PBEsol+D3(BJ) predicts that the (110) facet of La2OSe2 (Cmc21) (16.1 Å thick film) has a computed Eg^dir of 1.555 eV.
SevenNet-0 (machine-learned potential) gives a neutral S-on-W antisite (next to 6 Te) in W2STe3 (Pmn21) (24-atom cell, from the pure elements) (remark: doubtful: it includes the strain energy of another functional's geometry) a formation enthalpy of 0.46 eV.
DFT-r2SCAN gives the (110) facet of Cs2ScAgF6 (Fm-3m) (12.6 Å thick film) a surface formation energy of 0.37 J/m2.
r²SCAN+rVV10+SOC gives VHfNbC3 (P3m1) (remark: doubtful: it includes the strain energy of another functional's geometry) a heat of formation of -0.78 eV atom⁻¹.
DFT-PBEsol gives a neutral In vacancy (site 5 of 5) in In5GaAl2As8 (Pm) (32-atom cell, chemical potentials of the pure elements) (remark: doubtful) a formation enthalpy of 3.00 eV.
N12 predicts that a sheet of RhClI2 has an IP of 5.46 eV.
LDA+U predicts that the (100) facet of FeHgO (C2/m) (4.3 Å thick film) has a highest spin moment of any atom of 3.525 μB.
DFT (LDA) gives a neutral Se vacancy in Sn4S3SeTe4 (Cm) (48-atom cell, chemical potentials of the pure elements) (remark: doubtful: it includes the strain energy of another functional's geometry) a formation enthalpy of 0.56 eV.
DFT-HSE06 predicts that a Mn dopant on a Si site (site 4 of 5) in Si5CGe4 (Cm) (1 out of 20) has a mean density of states in a window of roughly ±0.4 eV centred on EF of 0.050 states/eV per atom, a spin polarization near the Fermi level of 51.99 %, a total spin moment per cell of 3.111 μB and a highest spin moment of any atom of 3.349 μB.
N12 gives ZrNi5Pt3 (Imm2) a magnetic moment of 0.17 μ_B/atom.
MACE-MPA-0 (machine-learned potential) predicts that SrNiGe2 (Cmmm) has a heat of formation of -0.49 eV atom⁻¹.
DFT-r2SCAN predicts that a Zn dopant on a Ga site in BaMg2Ag2Ga2 (R-3m) (1 out of 8) has a substitution energy E_sub of 0.41 eV.
v2-sregTM predicts that TaFePt2 (I4/mmm) has a magnetic moment of 0.56 μ_B/atom.
DFT-HSE06 predicts that a neutral Cu vacancy (site 3 of 5) in SrMgCu10 (Pmmm) (supercell of 24 atoms) has a mean density of states in a window of roughly ±0.4 eV centred on EF of 0.266 states/eV per atom.
HSEsol gives Zr5AlPb2 (I4/mcm) a computed band gap Eg of 0.00 eV.
WC predicts that Pb3SnSe3Te (P4mm) (remark: doubtful: it includes the strain energy of another functional's geometry) has a heat of formation of -0.50 eV atom⁻¹.
DFT-PBEsol gives a Ca dopant on a Zr site (15-fold site) in Mn5Si3-type Zr5Si3 (P63/mcm) (1 out of 20) a mean density of states in a window of roughly ±0.4 eV centred on EF of 0.523 states/eV per atom.
optB88-vdW gives a P dopant on a S site (4-fold site) in Rh3S8 (R-3) (1 out of 24) a mean density of states in a window of roughly ±0.4 eV centred on EF of 0.310 states/eV per atom.
DFT-PBEsol gives HfNbS2Te2 (P2/m) a mean density of states in a window of roughly ±0.2 eV centred on EF of 0.539 states/eV per atom.
DFT-PBEsol predicts that SrIrGe3 (I4mm) has a mean density of states in a window of roughly ±0.2 eV centred on EF of 0.340 states/eV per atom.
DFT-PBEsol gives Co2PtTe4 (I41/amd) a mean density of states in a window of roughly ±0.4 eV centred on EF of 0.427 states/eV per atom.
optB86b-vdW predicts that neutral Sc on the La site in LaScO3 (P-6m2) (45-atom cell, chemical potentials of the pure elements) (remark: doubtful: it includes the strain energy of another functional's geometry) has a formation enthalpy of -0.23 eV.
DFT (LDA) predicts that In substituting for Au in Au2Bi3 (P63/mmc) (1 in 12) has a mean density of states in a window of roughly ±0.4 eV centred on EF of 0.376 states/eV per atom.
AM05 predicts that BaSrCdHg3 (R3m) (remark: doubtful: it includes the strain energy of another functional's geometry) has a heat of formation of -0.40 eV atom⁻¹.
DFT-HSE06 gives the (110) facet of Zr2Pt2GaBi (I-42d) (6.7 Å thick film) (remark: doubtful: it includes the strain energy of another functional's geometry) a surface formation energy of 1.71 J/m2.
DFT-HSE06 predicts that MgAl2Se3S (Cm) has a computed band gap Eg of 3.05 eV.
DFT-r2SCAN predicts that a Sb dopant on a S site in stannite-type Cu2ZnSiS4 (1 out of 16) has a lattice parameter along the a axis of 5.260 Å, a c lattice constant of 10.62 Å, an average nearest-neighbor distance at the 4-coordinate dopant site of 2.514 Å and a relative variation of the volume per atom of 2.577 %.
DFT-r2SCAN gives the (100) surface of Sn2Si5 (C2/m) (16.4 Å film, hydrogen-capped) an IP of 4.52 eV.
HSE06+D3(BJ) predicts that TiMo2NbS8 (Imm2) has a mean density of states in a window of roughly ±0.4 eV centred on EF of 0.085 states/eV per atom, a spin polarization near the Fermi level of 36.91 % and a highest spin moment of any atom of 0.417 μB.
DFT-r2SCAN gives the (100) facet of SnTaO3 (C2) (7.7 Å thick film) an IP of 5.76 eV.
TM gives a neutral Ru vacancy in LaRu2Ga3 (P6/mmm) (36-atom cell, chemical potentials of the pure elements) (remark: doubtful: it includes the strain energy of another functional's geometry) a formation enthalpy of 0.84 eV.
DFT-HSE06 predicts that Mo2AsS2 (P-1) has a mean density of states in a window of roughly ±0.4 eV centred on EF of 0.257 states/eV per atom.